## LaAuSe2 [Pbcm]
HSE06 results
theoretical band-gap energy: 1.83 eV